Task: estimate the r2SCAN result for the ZnIr2Cr(103) surface (P4/mmm).
Answer: work function Φ 4.6 eV

Q: What does r2SCAN give for the Rh3Ni(10-10) surface (P63/mmc)?
A: The work function Φ is 4.9 eV.

Q: What does r2SCAN give for the FeTaSi2(012) surface (Immm)?
A: The work function Φ is 4.3 eV.

Q: What does PBEsol give for the Sc4TeS2(131) surface (Cmcm)?
A: The work function Φ is 3.3 eV.

Q: What does r2SCAN give for the Bi2CoZr6(10-10) surface (P-62m) (spin polarisation off)?
A: The work function Φ is 3.9 eV.

Task: estimate the r2SCAN result for the Rh14Ca5B10(011) surface (Fmmm).
Answer: work function Φ 3.8 eV

Task: estimate the r2SCAN result for the (131) surface of Sc6SeS5 (C2/m).
Answer: work function Φ 2.7 eV

Task: estimate the r2SCAN result for the Cu5Y3(041) surface (Cmcm).
Answer: work function Φ 3.1 eV

Task: estimate the r2SCAN result for the (111) surface of antiperovskite MgCo3C (Pm-3m).
Answer: work function Φ 4.6 eV

Q: What does r2SCAN+rVV10 give for the RhOsSc2(311) surface (Fm-3m)?
A: The work function Φ is 3.6 eV.

Task: estimate the r2SCAN result for the PdNi2(101) surface (I4/mmm).
Answer: work function Φ 4.5 eV

Task: estimate the r2SCAN result for the (110) surface of Eu3PbO (Pm-3m).
Answer: work function Φ 2.4 eV